{"formula": "LaY3Te4O4", "sg": "C2", "xc": "r2SCAN", "volume [A^3/atom]": 21.5}